{"compound": "potassium copper fluoride K2CuF8", "space_group": "#12", "method": "r2SCAN", "energy of formation [eV per atom]": -1.8}
{"compound": "AmTiSbO6", "space_group": "#149", "method": "r2SCAN", "mean electron mass [electron masses]": 6.30}
{"compound": "C14H14F3NO2", "space_group": "#2", "method": "r2SCAN+rVV10", "electrons per atom (filled shells, C 2p)": 2.7, "band centre from the valence band top (filled shells, C 2p) [eV]": -4.72, "electrons per atom (filled shells, H 1s)": 0.7, "band centre from the valence band top (filled shells, H 1s) [eV]": -5.43, "electrons per atom (filled shells, O 2p)": 4.7, "band centre from the valence band top (filled shells, O 2p) [eV]": -3.74}
{"compound": "sodium tin molybdenum fluoride NaSn2MoF8", "space_group": "#2", "method": "r2SCAN+U", "mean Bader basin volume (Na) [Å³]": 8.8, "mean Bader basin volume (Sn) [Å³]": 24.6, "mean Bader basin volume (Mo) [Å³]": 13.2, "mean Bader basin volume (F) [Å³]": 15.8}
{"compound": "BaPdAl3 intermetallic", "space_group": "#107", "method": "r2SCAN", "field gradient Vzz (Ba) [×10²¹ V/m²]": 5.00, "field gradient's asymmetry (Ba)": 0.00, "quadrupole coupling size (Ba) [MHz]": 28.6, "highest NQR line (Ba) [MHz]": 14.3, "field gradient Vzz (Pd) [×10²¹ V/m²]": -2.35, "field gradient's asymmetry (Pd)": 0.00}
{"compound": "Ti2CuZn6 intermetallic", "space_group": "#65", "method": "r2SCAN", "remark": "metallic, and in good metals electrons carry most of the heat", "bulk over shear modulus": 1.97, "longitudinal sound speed [km/s]": 5.05, "transverse sound speed [km/s]": 2.78, "mean sound speed [km/s]": 3.10, "Debye temperature [K]": 378, "minimum lattice thermal conductivity [W/(m K)]": 0.99}
{"compound": "Cd2AsCl2", "space_group": "#14", "method": "r2SCAN+rVV10", "shear modulus [GPa]": 15.1, "Young's modulus [GPa]": 40.3, "Poisson ratio": 0.33, "density [g/cm³]": 4.83, "hydrostatic bulk modulus [GPa]": 39.3, "universal anisotropy index": 0.59}
{"compound": "RhPt2Cu intermetallic", "space_group": "#123", "method": "r2SCAN", "states at the Fermi level [per eV per atom]": 0.79}